Simulation summary

crystal; space group; system; functional; remark; specific surface energy [J/m2]
Ta3C2 (01-15); R-3m, rhombohedral; -; r2SCAN; -; 2.21
KCu2Au3 (11-20); P6/mmm, hexagonal; -; r2SCAN+rVV10; -; 1.12
SmMnSi2 (061); Cmcm, orthorhombic; -; r2SCAN; -; 1.17
NiIrAsSe3; Pc; (010) surface; r2SCAN; -; 0.58
Ni3Ga2Al (01-12); P-3m1, trigonal; NSP calculation; r2SCAN; -; 1.40
LaCu3S3 (0001); R-3, rhombohedral; -; r2SCAN+rVV10; -; 0.64
HfTi2O6 (10-12); P-31m, trigonal; -; r2SCAN; -; 1.09
Ag8CdAl6TcF32 (201); P-1, triclinic; -; r2SCAN; perhaps lowered by a distortion; 0.46
Ca2MgMoO6; P-1; (011) surface; r2SCAN; -; 0.80
ScNiIn (311); Pmma, orthorhombic; NSP calculation; r2SCAN; -; 1.31
Zn12As7Te2 (112); Cm, monoclinic; -; r2SCAN; -; 0.42
MgCd3S4; P-43m; (331) surface; r2SCAN+rVV10; -; 0.78